Computed values

GGA-PBEsol gives Cd<sub>3</sub>O<sub>8</sub>Pb<sub>5</sub> in Imm2 a formation energy of -1.0 eV per atom.